Calculated properties

- reaction AlH2(acac)* → AlH(acac)* + H* on Al/Cu-terminated θ-CuAl2(101), acac: acetylacetonate: r2SCAN+rVV10//rev-vdW-DF2 (remark: this method puts whole depositions too far uphill) ΔEr (each adsorbed species calculated separately) -0.35 eV
- CH2OH* → CHOH* + H* on D0₂₃-ZrAl3(110), Al-terminated: optB88-vdW//rev-vdW-DF2 (remark: not checked against measurements) ΔEr (each adsorbed species calculated separately) 0.76 eV
- amorphous sp²-bonded BN, reaction B-N + HBr → B-Br + H-N of one molecule with one B-N bond, at one 1.44 Å bond picked for a low transition state, with the attacked B bonded to 3 N, and the leaving N to 3 B at angles of 106° and 112° to the bond: rev-vdW-DF2 on r2SCAN+rVV10 geometries (remark: the same calculation in r2SCAN+rVV10 missed its lab check on reaction energies; the glass is a bond-switching model; the molecule falls apart with no barrier; the attacked bond doesn't fully break) ΔEr with respect to the isolated gas molecule and the empty glass host (exothermic if < 0) -1.19 eV
- the reaction CH3OH* → CH2OH* + H* on Rh(111) precovered with 1.9 (MeCp) per nm², 1.57 nm² cell: r2SCAN+rVV10//rev-vdW-DF2 (remark: not checked against measurements; the slab's lower magnetic state isn't used) ΔEr (each adsorbed species calculated separately) -0.26 eV
- cyclo[CCH2CH2CHCHCH2CH2CH](ads) + O(ads) → cyclo[CCCH2CH2CHCHCH2CH2](ads) + OH(ads) on Ir(100): optB88-vdW//rev-vdW-DF2 (remark: not checked against measurements) ΔEr (each adsorbed species calculated separately) -0.74 eV
- fluorinated α-Al2O3(0001), with 15.3 F per nm², ligand transfer F* + Ga(NMe2)3 → NMe2* + GaF(NMe2)2, which hands NMe2 to a top Al atom (originally bonded to 3 O and 3 F), 1.37 nm² cell: rev-vdW-DF2//r2SCAN+rVV10 (remark: not checked against measurements; a surface atom is also pulled from its site; the product has a lower form) reaction energy ΔE = E(separated products) − E(separated reactants) 2.42 eV
- hydroxylated β-Ga2O3(010), with 5.8 terminal OH and 5.8 bridging OH per nm², reaction O-GaEt2* + O3 → O-GaEt(CH2CH2-OOOH)* (oxidant's insertion; following O-H* + GaEt3 → O-GaEt2* + C2H6; the grafted Ga is bonded to one O and one OH of the surface), 1.37 nm² cell: rev-vdW-DF2//r2SCAN+rVV10 (remark: not checked against measurements) reaction energy relative to the separated reactants -1.92 eV, energy of reaction from isolated reactants to product, at the best site identified -2.45 eV
- conversion of Al(N(CH3)2)2 and NiCl2 into Al(N(CH3)2)2Cl and NiCl (all adsorbed) on the aluminum-terminated (100) face of NiAl: optB88-vdW//rev-vdW-DF2 (remark: this method puts whole depositions too far uphill) ΔEr (each adsorbed species calculated separately) -0.43 eV
- a-La2Si2O7, reaction Si-O + HF → Si-F + H-O of one molecule with one Si-O bond, for one 1.61 Å Si–O bond chosen for a low-energy transition state, attacked Si bonded to 4 O, leaving O bonded to 1 Si and 2 La at 121° and 125° to that bond: rev-vdW-DF2 on r2SCAN+rVV10 geometries (remark: the same calculation in r2SCAN+rVV10 missed its lab check on reaction energies; a learned potential made the glass; other bonds change too; the search is unsure in glasses with a metal; the attacked bond doesn't fully break) ΔEr with respect to the isolated gas molecule and the empty glass host (exothermic if < 0) -0.51 eV
- porous organosilicate glass (SiCOH) with two methyl groups to three Si (modelled as Si27C18O45H54), reaction Si-O + CH3OH → Si-OCH3 + H-O of one molecule with one Si-O bond, lowest found in a search over such bonds: rev-vdW-DF2 on r2SCAN+rVV10 geometries (remark: the same calculation in r2SCAN+rVV10 missed its lab check on reaction energies; the glass is a bond-switching model) ΔEr with respect to the isolated gas molecule and the empty glass host (exothermic if < 0) -0.45 eV
- the reaction Zr(CH3)2(Cp)* → Zr(CH3)(Cp)* + CH3* on Si-terminated ZrSi2(021) (axes c < a < b): r2SCAN+rVV10//rev-vdW-DF2 (remark: this method puts whole depositions too far uphill) ΔEr (each adsorbed species calculated separately) -1.18 eV
- 4H-SiC(000-1), with one H on each top C atom, etch step (*Si)CH3 → *SiH + CH2(g) (CH2 leaving; once the site has reacted with 2 H2), 0.98 nm² cell: RPBE//r2SCAN+rVV10 (remark: r2SCAN+rVV10 missed its lab check on desorption; may include the relief of strain in an etched pit; on the hexagonally stacked one of this polytype's two terraces) reaction energy for infinitely separated products 4.10 eV
- a-Y2Si2O7, reaction Y-O + NH3 → Y-NH2 + H-O of one molecule with one Y-O bond, single Y–O bond (2.26 Å) chosen for low TS and product energies, attacked Y with 8 O neighbours, leaving O with 1 Si and 2 Y neighbours at angles of 98° and 141° to the bond: r2SCAN on r2SCAN+rVV10 geometries (remark: the same calculation in r2SCAN+rVV10 missed its lab check on reaction energies; a learned potential made the glass; other bonds change too; the search is unsure in glasses with a metal; the attacked bond doesn't fully break) ΔEr with respect to the isolated gas molecule and the empty glass host (exothermic if < 0) -0.30 eV
- SiH4* → SiH3* + H* elementary reaction on Si-terminated PtSi ((011) facet, axes b < a < c) with an Pt precoverage of 17.7 per nm², 1.58 nm² of surface per periodic cell: RPBE//rev-vdW-DF2 (remark: not checked against measurements; an adsorbed state may be short-lived; it may split as it lands; a bond is so stretched that an adsorbate may be little more than its pieces) ΔEr (each adsorbed species calculated separately) -1.68 eV
- dissociation of adsorbed PH3 into adsorbed PH2 and H on Mo/Si-terminated tetragonal MoSi2(110): rev-vdW-DF2 (remark: not checked against measurements) ΔEr (each adsorbed species calculated separately) 0.12 eV
- the reaction CoCp(CO)2* + O* → Co(CO)2* + cyclo[CH(O)CHCHCHCH]* on Co(0001): r2SCAN+rVV10//rev-vdW-DF2 (remark: this method puts whole depositions too far uphill; its magnetic state may differ from rev-vdW-DF2's) ΔEr (each adsorbed species calculated separately) 0.81 eV
- silicon-rich hydrogenated amorphous silicon nitride (SiN:H) with 13% H (modelled as Si52N56H16), reaction Si-N + HBr → Si-Br + H-N of one molecule with one Si-N bond, at one 1.74 Å bond picked for a low transition state and for a low product, with the attacked Si bonded to 2 N and 2 Si, and the leaving N to 1 H and 2 Si at angles of 113° and 138° to the bond: rev-vdW-DF2 on r2SCAN+rVV10 geometries (remark: the same calculation in r2SCAN+rVV10 missed its lab check on reaction energies; the glass is a bond-switching model; the attacked bond doesn't fully break) ΔEr with respect to the isolated gas molecule and the empty glass host (exothermic if < 0) -0.66 eV
- CH3N(CH3)CH2C(CH3)O* → CH3N(CH3)CHC(CH3)O* + H* on η2-CuAl(001) (Al/Cu-terminated, axis convention b < c < a): r2SCAN+rVV10//rev-vdW-DF2 (remark: not checked against measurements) ΔEr (each adsorbed species calculated separately) 0.24 eV
- OH-terminated amorphous SiO2 (4.1 OH/nm²), reaction O-H* + O-ZnCl* → (O)2Zn* + HCl (later ligand exchange; following O-H* + ZnCl2 → O-ZnCl* + HCl; the grafted Zn is bonded to one O and one OH of the surface), cell cross-section 1.45 nm² parallel to the surface: HSE06-D3(BJ)//r2SCAN+rVV10 (remark: not checked against measurements; one patch of a glass that a learned potential made) reaction energy to the separated products at the best site found 1.89 eV
- reaction Si2H6* + Cl* → SiH3SiH2* + HCl* on Si-terminated MnP-type RhSi(011) (axes b < a < c) precovered with 8.8 Cl per nm², 1.58 nm² of surface per periodic cell: RPBE//rev-vdW-DF2 (remark: not checked against measurements; an adsorbed state may be short-lived) ΔEr (each adsorbed species calculated separately) 0.43 eV
- Si(100)-(2×1), with one I on each dimer atom, etch step (*Si)2(*SiI)SiI + F2(g) → (*Si)2SiIF + *SiIF (F2 breaking the Si-Si dimer bond), 1.18 nm² cell: HSE06-D3(BJ)//r2SCAN+rVV10 (remark: not checked against measurements; includes the strain of a crowded layer) ΔEr for the best of the sites examined (separated reactants to product) -6.74 eV
- fluorinated rutile SnO2(110) surface with F coverage of 9.3 nm⁻², ligand transfer F* + Hacac → acac* + HF, which hands acac to a top Sn atom (originally bonded to 5 O and 1 F), simulation cell with a 1.29 nm² cross-section parallel to the surface: r2SCAN+rVV10 (remark: not checked against measurements; sensitive to the slab's thickness) ΔE (separated reactants → separated products, most stable surface structure found) 0.04 eV
- elementary step SiH3Cl* → SiH2Cl* + H* over Ni/Si-terminated NiSi(111) with 7.8 Ni adatoms per nm², 1.16 nm² of surface per periodic cell: optB88-vdW//rev-vdW-DF2 (remark: not checked against measurements; an adsorbed state may be short-lived; it may split as it lands) ΔEr (each adsorbed species calculated separately) -0.97 eV
- CoSi2(110), Co/Si-terminated: cyclo[CH(CH2CH3)CH2CH2CH2CH2]* → cyclo[C(CH2CH3)CH2CH2CH2CH2]* + H*: optB88-vdW//rev-vdW-DF2 (remark: not checked against measurements) ΔEr (each adsorbed species calculated separately) 0.44 eV
- elementary step CHC(O)O* + * → CO2* + CH* on Pt(111): rev-vdW-DF2 (remark: not checked against measurements) ΔEr (each adsorbed species calculated separately) -1.06 eV
- the reaction Ti(CH3CH(CH3)O)4* → Ti(CH3CH(CH3)O)3* + CH3CH(CH3)O* on Si/Ti-terminated Ti5Si3(0001): RPBE//rev-vdW-DF2 (remark: this method puts whole depositions too far uphill; the program warned about an electronic state) ΔEr (each adsorbed species calculated separately) -1.23 eV
- N2H4* decomposition to NH2NH* and H* on the (110) face of molybdenum carrying 2.3 acetylacetonate groups per square nanometer, 1.75 nm² cell, acac: acetylacetonate: optB88-vdW//rev-vdW-DF2 (remark: not checked against measurements; the layer has a lower arrangement that the search missed) ΔEr (each adsorbed species calculated separately) -0.49 eV
- amorphous ZrF4, ligand transfer F* + Hhfac → hfac* + HF, which hands hfac to a top Zr atom (originally bonded to 6 F), simulation cell with a 1.39 nm² cross-section parallel to the surface: HSE06-D3(BJ)//r2SCAN+rVV10 (remark: not checked against measurements; one site of one small amorphous model; other bonds change too) reaction energy ΔE = E(separated products) − E(separated reactants) 0.06 eV, energy of the desorbed gaseous product relative to its adsorbed state 0.50 eV
- the reaction Hf(N(CH3)2)2Cp(NH)* + H* → Hf(N(CH3)2)Cp(NH)* + HN(CH3)2* on Hf/N-terminated HfN(100): optB88-vdW//rev-vdW-DF2 (remark: this method puts whole depositions too far uphill) ΔEr (each adsorbed species calculated separately) 0.46 eV
- SiOₓ (amorphous, x = 1.75, cell formula Si40O70), reaction Si-Si + HCl → Si-Cl + H-Si of one molecule with one Si-Si bond, min. found across such bonds: PBE0-D3(BJ) on r2SCAN+rVV10 geometries (remark: the same calculation in r2SCAN+rVV10 missed its lab check on reaction energies; the glass is a bond-switching model) ΔEr with respect to the isolated gas molecule and the empty glass host (exothermic if < 0) -0.87 eV
- reaction Sc(cyclo[C(CH2)CHCHCHCH])* → Sc* + cyclo[C(CH2)CHCHCHCH]* on Sc/Si-terminated ScSi(010) (axes c < a < b): rev-vdW-DF2 (remark: this method puts whole depositions too far uphill) ΔEr (each adsorbed species calculated separately) 1.08 eV
- amorphous Ta2O5, reaction Ta-O + HBr → Ta-Br + H-O of one molecule with one Ta-O bond, lowest found in a search over such bonds: PBE0-D3(BJ) on r2SCAN+rVV10 geometries (remark: the same calculation in r2SCAN+rVV10 missed its lab check on reaction energies; a learned potential made the glass; the search is unsure in glasses with a metal; the attacked bond doesn't fully break) ΔEr with respect to the isolated gas molecule and the empty glass host (exothermic if < 0) -0.47 eV